Calculations on an O atom (neighbours Ga at 1.92 Å (which has 4 O), Ga at 2.00 Å (4 O), Ga at 2.01 Å (5 O), Ga at 2.34 Å (5 O); 2.07 Å from the defect) at an O vacancy (charge +2; the missing O was bonded to 3 Ga; nearest metals Ga at 1.7 Å, Ga at 2.1 Å, Ga at 2.8 Å, Ga at 3.1 Å and Ga at 3.6 Å) in amorphous Ga₂O₃ (a-Ga₂O₃) with r2SCAN (remark: not checked against measurements; a learned potential made the glass; includes a lasting rearrangement of the glass; without the cell's charged background, about 0.2 eV higher per unit of positive charge; with the core hole its sign may differ) yield an O 1s binding energy shift in the initial-state approximation, relative to the O mean in the pristine film of 1.23 eV and a ΔEB(O 1s, initial state) with respect to the same site in the defect-free cell of 1.34 eV. Calculations on an O atom (bonded to 3 In; 3.78 Å from the defect) at interstitial H (charge +1; as a hydroxyl; nearest metals Zn at 2.4 Å, Ga at 2.4 Å, In at 2.4 Å, In at 2.5 Å and Zn at 2.6 Å) in amorphous oxide with a metal composition of In:Ga:Zn = 5:1:3 with r2SCAN (remark: not checked against measurements; a learned potential made the glass; without the cell's charged background, about 0.2 eV higher per unit of positive charge; with the core hole its sign may differ) yield an O 1s binding energy shift in the initial-state approximation, relative to the O mean in the pristine film of -0.08 eV and a ΔEB(O 1s, initial state) with respect to the same site in the defect-free cell of 0.08 eV. With r2SCAN, we obtain for an O atom (neighbours Ga at 1.87 Å (which has 4 O), Ga at 1.91 Å (4 O), Ga at 2.01 Å (5 O), Zn at 2.37 Å (4 O); 2.94 Å from the defect) at an O vacancy (charge 0; the missing O was bonded to 1 Ga and 2 Zn; nearest metals Ga at 1.5 Å, Zn at 1.5 Å, Zn at 1.9 Å, Ga at 3.0 Å and Zn at 3.3 Å) in amorphous ternary oxide containing gallium and zinc in a mole ratio of 1 to 2 (remark: not checked against measurements; a learned potential made the glass; with the core hole its sign may differ) an O 1s binding energy shift in the initial-state approximation, relative to the O mean in the pristine film of 0.70 eV and a ΔEB(O 1s, initial state) with respect to the same site in the defect-free cell of 0.36 eV. With r2SCAN, we obtain for an O atom (neighbours Ga at 1.83 Å (which has 4 O), Ga at 1.86 Å (5 O), In at 2.16 Å (6 O)) in amorphous ternary oxide containing indium and gallium in a mole ratio of 1 to 1 (no defects, quench #6) (remark: not checked against measurements; a learned potential made the glass) an O 1s binding energy shift in the initial-state approximation, relative to the O mean in the pristine film of 0.21 eV. Calculations on an O atom (of a hydroxyl; neighbours Ga at 2.08 Å (which has 6 O), In at 2.11 Å (5 O), In at 2.46 Å (5 O); H at 0.969 Å; 0.97 Å from the defect) at interstitial H (charge -1; as a hydroxyl; nearest metals In at 2.4 Å, Ga at 2.5 Å, Ga at 2.7 Å, In at 2.8 Å and In at 2.8 Å) in amorphous oxide with a metal composition of In:Ga:Zn = 1:4:1 with r2SCAN (remark: not checked against measurements; a learned potential made the glass; metals trap two of the electrons, and in HSE06 such forms are almost never as stable as charge +1; includes a lasting rearrangement of the glass; without the cell's charged background, about 0.2 eV higher per unit of positive charge; with the core hole its sign may differ) yield an O 1s binding energy shift in the initial-state approximation, relative to the O mean in the pristine film of 0.34 eV and a ΔEB(O 1s, initial state) with respect to the same site in the defect-free cell of 0.47 eV. With r2SCAN, we obtain for an O atom (bonded to 4 In; 2.77 Å from the defect) at interstitial H (charge -1; as a hydroxyl; nearest metals In at 2.6 Å, Ga at 2.6 Å, In at 2.6 Å, In at 2.6 Å and Ga at 2.9 Å) in amorphous oxide with a metal composition of In:Ga:Zn = 3:2:1 (remark: not checked against measurements; a learned potential made the glass; it may ionize in a larger cell; metals trap two of the electrons, and in HSE06 such forms are almost never as stable as charge +1; without the cell's charged background, about 0.2 eV higher per unit of positive charge; with the core hole its sign may differ) an O 1s binding energy shift in the initial-state approximation, relative to the O mean in the pristine film of -0.03 eV and a ΔEB(O 1s, initial state) with respect to the same site in the defect-free cell of 0.15 eV. With r2SCAN, we obtain for an O atom (neighbours In at 2.05 Å (which has 4 O), In at 2.09 Å (5 O), In at 2.10 Å (6 O); 2.91 Å from the defect) at an O vacancy (charge 0; the missing O was bonded to 4 In; nearest metals In at 1.9 Å, In at 2.1 Å, In at 2.3 Å, In at 2.8 Å and In at 3.9 Å) in amorphous In₂O₃ (a-In₂O₃) (remark: not checked against measurements; a learned potential made the glass; the structure isn't a minimum in HSE06; it may ionize in a larger cell; with the core hole its sign may differ) an O 1s binding energy shift in the initial-state approximation, relative to the O mean in the pristine film of -0.09 eV and a ΔEB(O 1s, initial state) with respect to the same site in the defect-free cell of 0.41 eV. Calculations on an O atom (bonded to 1 In and 3 Ga; to 3 Ga without the defect; 3.89 Å from the defect) at an O vacancy holding one H (charge -1; as H on metal; the missing O was bonded to 1 In and 3 Ga; nearest metals Ga at 1.7 Å, Ga at 1.9 Å, Ga at 2.2 Å, In at 2.5 Å and Ga at 3.4 Å) in amorphous ternary oxide containing indium and gallium in a mole ratio of 1 to 2 with r2SCAN (remark: not checked against measurements; a learned potential made the glass; it may ionize in a larger cell; metals trap two of the electrons, and in HSE06 such forms are almost never as stable as charge +1; without the cell's charged background, about 0.2 eV higher per unit of positive charge; with the core hole its sign may differ) yield an O 1s binding energy shift in the initial-state approximation, relative to the O mean in the pristine film of -0.08 eV and a ΔEB(O 1s, initial state) with respect to the same site in the defect-free cell of -0.22 eV. Calculations on an O atom (bonded to 4 In; 2.78 Å from the defect) at an O vacancy holding two H (charge 0; as two H on metals; the missing O was bonded to 4 In; nearest metals In at 1.9 Å, In at 2.1 Å, In at 2.4 Å, In at 2.6 Å and In at 3.4 Å) in amorphous ternary oxide containing indium and zinc in a mole ratio of 2 to 1 with r2SCAN (remark: not checked against measurements; a learned potential made the glass; with the core hole its sign may differ) yield an O 1s binding energy shift in the initial-state approximation, relative to the O mean in the pristine film of 0.28 eV and a ΔEB(O 1s, initial state) with respect to the same site in the defect-free cell of 0.03 eV. With r2SCAN, we obtain for an O atom (bonded to 2 In and 1 Ga; 3.99 Å from the defect) at an O vacancy with one H 3.7 Å away (charge -1; as H on metal; the missing O was bonded to 1 In, 1 Ga and 2 Zn; the metals nearest to the vacant site are Ga at 1.2 Å, Ga at 1.7 Å, Ga at 2.8 Å, Zn at 3.0 Å and In at 3.3 Å) in amorphous InGaZnO4 (cooled at 3 K/ps) (remark: not checked against measurements; a learned potential made the glass; it may ionize in a larger cell; metals trap two of the electrons, and in HSE06 such forms are almost never as stable as charge +1; without the cell's charged background, about 0.2 eV higher per unit of positive charge; with the core hole its sign may differ) an O 1s binding energy shift in the initial-state approximation, relative to the O mean in the pristine film of -0.39 eV and a ΔEB(O 1s, initial state) with respect to the same site in the defect-free cell of 0.10 eV. With r2SCAN, we obtain for an O atom (bonded to 1 In, 1 Ga and 2 Zn; 3.01 Å from the defect) at an O vacancy (charge 0; the missing O was bonded to 2 In and 1 Ga; nearest metals In at 1.3 Å, In at 1.8 Å, Ga at 2.9 Å, Zn at 3.3 Å and Zn at 3.5 Å) in amorphous oxide with a metal composition of In:Ga:Zn = 1:3:2 (remark: not checked against measurements; a learned potential made the glass; with the core hole its sign may differ) an O 1s binding energy shift in the initial-state approximation, relative to the O mean in the pristine film of 0.17 eV and a ΔEB(O 1s, initial state) with respect to the same site in the defect-free cell of -0.08 eV. Calculations on an O atom (bonded to 2 In and 2 Zn; 3.69 Å from the defect) at interstitial H (charge -1; as a hydroxyl; nearest metals Zn at 2.1 Å, Zn at 2.3 Å, Zn at 2.4 Å, In at 2.5 Å and In at 2.7 Å) in amorphous oxide with a metal composition of In:Ga:Zn = 2:1:3 with r2SCAN (remark: not checked against measurements; a learned potential made the glass; the structure isn't a minimum in HSE06; metals trap two of the electrons, and in HSE06 such forms are almost never as stable as charge +1; includes a lasting rearrangement of the glass; without the cell's charged background, about 0.2 eV higher per unit of positive charge; with the core hole its sign may differ) yield an O 1s binding energy shift in the initial-state approximation, relative to the O mean in the pristine film of -0.18 eV and a ΔEB(O 1s, initial state) with respect to the same site in the defect-free cell of -0.14 eV.